Q: What does r²SCAN+rVV10 give for a vacuum-separated HfO2 (001) slab containing 6 cation planes and constructed from the non-centrosymmetric orthorhombic structure (space group Pca2_1) (polar axis c, 1×2 cell, with 2 × (OH⁻ added on the positive face and H⁺ added on the negative face), doped with 1 Ta for Hf and 1 N for O per 52 Å² cell, dopants in the outermost cation layer at the polarization's negative face) (remark: not checked against measurements; includes a lasting rearrangement of the host)?
A: The solution energy (taking up monoclinic TaON and giving off monoclinic HfO2) is -0.601 eV per Ta.